DFT results

## Ba₂CuLiP₂ (space group P-6m2)
DFT-PBEsol results
remark: without LO-TO splitting
highest phonon wavenumber at q = 0 (without LO–TO splitting): 422 1/cm

## Zr2TiZn3 (space group P4/mmm)
PET-MAD-S 1.6 (machine-learned potential) results
remark: without LO-TO splitting
highest phonon wavenumber at q = 0 (without LO–TO splitting): 217 1/cm